First-principles data

Formula & Symmetry & System & Functional & Result \\
\hline
Ca$_5$(PO$_4$)$_3$F & P6$_3$/m, No. 176 & - & DFT-r2SCAN & volumetric lattice heat capacity C$_V$/V at 298 K from r2SCAN harmonic phonons 2.33 MJ/(m³·K) \\
PdCr2F8 & P-1 & temperature: 300 & Boltzmann equation in the hybrid HSE06 & mean fractional phonon linewidth ⟨Γ/ω⟩ at T = 300 K from HSE06 1.9 %; coherence (tunnelling) conductivity normalised to total κ$_L$ at 300 K (HSE06 + BTE) 5.65 % \\